Formula, Symmetry, Method, Volume [Å³ per atom]
BeLi2SiS4, I-4, r²SCAN, 17.8